DFT results

According to r²SCAN+rVV10, a C atom (bonded to 2 F, and to O and Hf of the surface) of intact adsorbed CF2 on hydroxylated monoclinic HfO2 (-111) facet with 2.3 terminal OH and 2.3 μ-OH groups per nm² (coverage 0.76 per nm²) (remark: at best metastable, as a reacted form is lower; a bond of the surface opens) has a shortest C–F bond length of 1.36 Å, a maximum C–F bond length of 1.43 Å, a C–O bond length to the surface of 1.39 Å, a C–Hf bond length to the surface of 2.35 Å and a height above the topmost non-hydrogen atom of the adsorbate-free surface of -0.1 Å.

According to r²SCAN, an O atom (bonded to 1 In and 2 Ga; 2.49 Å from the defect) at an O vacancy with one H 3.9 Å away (charge -1; as H on metal; the missing O was bonded to 1 In, 2 Ga and 1 Zn; the metals nearest to the vacant site are Ga at 1.8 Å, In at 2.0 Å, In at 2.2 Å, Zn at 2.5 Å and In at 3.2 Å) in amorphous multicomponent oxide with In, Ga and Zn cations in a mole ratio of 1:2:1 (remark: not checked against measurements; a learned potential made the glass; the structure isn't a minimum in HSE06; metals trap two of the electrons, and in HSE06 such forms are almost never as stable as charge +1; without the cell's charged background, about 0.2 eV higher per unit of positive charge; with the core hole its sign may differ) has an initial-state O 1s core-level binding energy shift relative to the O average in the defect-free film of -0.56 eV and an O 1s binding energy shift without final-state effects, relative to the same atom in the absence of the defect of -0.21 eV.

At the PBEsol on HSE06 geometries level, Zn incorporated on the Al sublattice adjacent to Mg incorporated on the Al sublattice in wurtzite aluminum nitride in P63mc, hexagonal (charge +1, spin 3/2, about C1 symmetry, nucleus: N with 3 Al at 1.91 Å and 1 Mg at 2.25 Å, with the most spin) (remark: the ground state is unsure) shows an a_iso(¹⁴N) of 2.61 MHz, a nitrogen-14 anisotropic hyperfine parameter (A∥ − a)/2 of 5.44 MHz, a quadrupolar coupling constant C_Q for nitrogen-14 of 2.52 MHz and a N↑ − N↓ in the atom's Voronoi cell of 0.384 electrons.

According to HISS, an O vacancy near the interface of amorphous Al2O3 on bixbyite In2O3(001) (3.1 Å into the amorphous Al2O3 from interface 2, at a site bonded to 3 Al, Fermi level at the VBM of bixbyite In2O3, against O2 molecules) (remark: one site in one model; not checked against measurements) has a defect formation energy in charge state +1 of 2.50 eV and a defect formation energy in charge state 0 of 6.56 eV.